Simulation summary

HSE run on CdGeTeO6 [P312, No. 149] finished: V/N = 12.0 Å3/atom
r²SCAN run on TiIrAl2 [I-4m2, No. 119] finished: V/N = 14.7 Å3/atom
r²SCAN run on Pb5STeSe3 [Imm2, No. 44] finished: V/N = 30.0 Å3/atom
GGA-PBEsol run on GaAl2As3 [Cm, No. 8] finished: V/N = 23.0 Å3/atom
HSE run on CaMg5P4 [P-3m1] finished: V/N = 20.4 Å3/atom
r²SCAN run on Zr5Cu2Al [I4/mmm, No. 139] finished: V/N = 19.0 Å3/atom
r²SCAN run on Rh3Cu [R-3m, No. 166] finished: V/N = 13.3 Å3/atom
GGA-PBEsol run on CaMg2V2O8 [R3m, No. 160] finished: V/N = 11.8 Å3/atom
PET-MAD-S 1.6 (machine-learned potential) run on NaMg2AlSe4 [I-42m, No. 121] finished: V/N = 26.4 Å3/atom
HISS run on TaNb5 [F-43m, No. 216] finished: V/N = 18.4 Å3/atom
GGA-PBEsol run on HfTi2Sb [Cmcm, No. 63] finished: V/N = 19.0 Å3/atom
GGA-PBEsol run on Zr4Co3NiSi4 [Pm] finished: V/N = 14.4 Å3/atom